DFT results

According to MACE-MPA-0 (machine-learned potential), LaPt4Al2 (I4/mmm) (remark: without LO-TO splitting) has an ω_max(Γ) of 332 cm^-1. According to GAM, Ga2Al2P3Sb (Cm) has an E_form of -0.06 eV/atom. According to GGA-PBEsol, ScBiGa2O6 (P-3) has a calculated electronic band gap of 2.39 eV. According to GGA-PBEsol, FeRhPd2 (P4/mmm) has a near-Fermi-level density of states (DOS, window half-width ≈ 0.2 eV) of 0.906 states/eV per atom, a mean carrier speed at the Fermi energy of 3.378 10⁵ m/s, a spin polarization ratio near the Fermi energy of -6.94 %, a modulus of rigidity (Hill average) of 95.55 GPa, a VRH Young's modulus of 250.2 GPa and a C11 of 300.4 GPa. According to MACE-MPA-0 (machine-learned potential), CaLaGa4 (F-43m) has a modulus of rigidity (Hill average) of 26.87 GPa, a VRH Young's modulus of 68.50 GPa, a C11 of 92.07 GPa, a C12 of 29.98 GPa, a C44 of 24.40 GPa and a VRH Poisson's ratio of 0.275. According to v2-sregTM, InAl3BN5 (Cm) has a calculated electronic band gap of 2.39 eV. According to HSE, Fe5Hg (Cmmm) has an E_form of 0.13 eV/atom. According to vdW-DF-cx, Sb2Ga2S3Te3 (R3m) has a near-Fermi-level density of states (DOS, window half-width ≈ 0.2 eV) of 0.094 states/eV per atom. According to AK13, ScHOSe (Cmc21) has an average electronic part of the relative permittivity of 3.914 and a directionally averaged long-wavelength refractive index of 1.978. At the HSE06+D3(BJ) level, C14H8Se2 (P21/c) ((100)-plane biaxial strain: +2%, cell clamped out of plane) shows an average electron effective mass of 2.05 m_e. At the r²SCAN level, Pb4SnSe5 (R-3m) shows a volume per atom of 29.1 Å³/atom. According to LDA, Co2AgNi (P4/mmm) (remark: doubtful) has a mean carrier speed at the Fermi energy of 2.303 10⁵ m/s. At the GGA-PBEsol level, Na2Se5 (C2/m) shows a photon energy at which the absorption coefficient reaches 10 μm⁻¹ of 0.848 eV, a reflectance R at λ = 589 nm of 48.69 %, an index of refraction at 589 nm of 3.855, an optical extinction coefficient at a wavelength of 589 nm of 2.546, an index of refraction at 193 nm of 1.505 and an optical extinction coefficient at a wavelength of 193 nm of 1.427. According to vdW-DF-C09, YGaO3 (Pm-3m) has a bulk modulus of 194 GPa. At the HISS level, CH3N3O2Se (P-1) (remark: doubtful) shows a hole effective mass mh* harmonically averaged over directions of 3.608 m_e. According to PBEsol+DMFT, Gd2CoAl4Si2 (I4/mmm) has a maximum dynamically screened moment of a d shell in the paramagnetic state of 0.062 Bohr magnetons, a largest instantaneous d-shell moment m_inst of 1.291 Bohr magnetons and a quasiparticle mass enhancement of 1.048.